Calculations on LaPd2Ga (#166) with DFT (PBEsol) yield an electronic density of states near the Fermi level (within about 0.4 eV) of 0.548 states/eV per atom.

With PBEsol+DMFT, we obtain for VNCl4 (#2) a maximum PM-phase persistent d-shell moment of 0.018 Bohr magnetons and a max. d-shell μ_inst of 1.609 Bohr magnetons.

With hybrid DFT (HSE06), we obtain for the (11-20) surface of LaZrPd2Sb2 (#164) (9.1-Å-thick slab) an electronic density of states near the Fermi level (within about 0.2 eV) of 0.508 states/eV per atom.

Calculations on the (10-10) surface of Nb2ZnAl3 (#194) (13.3-Å-thick slab) with DFT (r2SCAN) yield an electron work function of 4.21 eV.

With DFT (PBEsol), we obtain for Ba6Sr2Mg (#8) an electronic density of states near the Fermi level (within about 0.4 eV) of 1.369 states/eV per atom and an excess enthalpy over a mechanical mixture of I4/mmm Ba8Mg and I4/mmm Sr8Mg of 1.075 meV atom⁻¹.

With vdW-DF3-opt1, we obtain for W3AgRh8 (#1) (far configuration) (remark: doubtful: it includes the strain energy of another functional's geometry) a defect pairing energy (negative when pairing is favourable) of 0.029 eV.

With DFT (PBEsol), we obtain for ReCr5 (#2) an electronic density of states near the Fermi level (within about 0.4 eV) of 0.971 states/eV per atom, an arithmetic mean of the Voigt and Reuss shear moduli of 139.3 GPa, a polycrystalline Young's modulus (Hill) of 362.0 GPa, a ν_VRH of 0.299, a longitudinal sound velocity v_l (polycrystalline) of 6.810 km/s and a v_t (polycrystal) of 3.647 km/s.

Calculations on Nb4Fe2NiPtSn4 (#82) with WC yield an atomic volume of 18.0 Å^3/atom.

With hybrid DFT (HSE06), we obtain for the (100) surface of YCo2BGe (I4mm) (3.7 Å film) an electron work function of 3.89 eV.

Calculations on the (100) surface of LaAuO3 (#11) (7.6-Å-thick slab) with hybrid DFT (HSE06) yield a calculated minimum direct band gap of 3.333 eV.

Calculations on the (100) surface of Zr4NS (I41md) (7.9 Å film) with HISS yield an electron work function of 3.22 eV.

With DFT (PBEsol), we obtain for a neutral P vacancy in ScAgP2O7 (C2) (33-atom cell) a total spin magnetic moment of the cell of 3 Bohr magnetons and a max. atomic spin moment m_s of 0.513 Bohr magnetons.

With hybrid DFT (HSE06), we obtain for the (11-20) surface of La2NiTiO6 (R-3) (8.3 Å film) (remark: not the ground state) an ionization potential (IP) of 6.30 eV.

With DFT (r2SCAN), we obtain for ZrTiSn (#157) an electronic density of states near the Fermi level (within about 0.4 eV) of 0.701 states/eV per atom.

Calculations on the (11-20) surface of Ge4C (#166) (7.4-Å-thick slab) with DFT (r2SCAN) yield a surface energy γ of 0.82 J m⁻².

Calculations on the Sb_Te defect in CuZn2GaTe4 (#121) (1/16 substitution) with PBEsol+D3(BJ) yield a calculated largest gap near E_F of 0.623 eV and a calculated occupied-unoccupied gap of 0.000 eV.

Calculations on SrB2C2 (#127) with DFT (PBEsol) yield an arithmetic mean of the Voigt and Reuss shear moduli of 93.94 GPa, a polycrystalline Young's modulus (Hill) of 228.4 GPa, an elastic stiffness constant C11 of 381.0 GPa, an elastic stiffness constant C12 of 198.8 GPa, an elastic stiffness constant C13 of 21.82 GPa and an elastic stiffness constant C33 of 157.0 GPa.

With MACE-MPA-0 (machine-learned potential), we obtain for Ti2Co3Ga (#164) an arithmetic mean of the Voigt and Reuss shear moduli of 67.70 GPa, a polycrystalline Young's modulus (Hill) of 180.1 GPa, an elastic stiffness constant C11 of 296.6 GPa, an elastic stiffness constant C12 of 130.7 GPa, an elastic stiffness constant C13 of 107.7 GPa and an elastic stiffness constant C33 of 307.0 GPa.

Calculations on Ta5Nb (#166) with DFT (PBEsol) yield an atomic volume of 18.2 Å^3/atom.

Calculations on V4FeCo3Pt2Ni6 (#5) with MACE-MPA-0 (machine-learned potential) yield an arithmetic mean of the Voigt and Reuss shear moduli of 96.33 GPa, a polycrystalline Young's modulus (Hill) of 250.7 GPa, an ω_max(Γ) of the simulation cell of 281.7 cm-1, an excess enthalpy over a mechanical mixture of I4mm V2Fe2PtNi3 and I4mm V2Co2PtNi3 of -5.075 meV atom⁻¹, a ν_VRH of 0.301 and a longitudinal sound velocity v_l (polycrystalline) of 5.795 km/s.

With DFT (r2SCAN), we obtain for the (110) surface of CrMnRuSb (#216) (8.6-Å-thick slab) a calculated energy gap of 0.00 eV.

With SG4, we obtain for the V_Si⁰ defect (3-fold site) in LaPtSi2 (#63) (calculated in a cell of 32 atoms) an electronic density of states near the Fermi level (within about 0.4 eV) of 0.393 states/eV per atom.

In the lab, undoped Zn2SiO4 (willemite, R-3) shows a band gap of 5.4 eV. With HISS, we obtain for the Ag_Si defect in Zn2SiO4 phase II (1/8 substitution) (remark: doubtful) a calculated largest gap near E_F of 2.685 eV.

Calculations on the (110) surface of NaBi3O4Br2 (#38) (3.9-Å-thick slab) with hybrid DFT (HSE06) yield a calculated minimum direct band gap of 3.741 eV.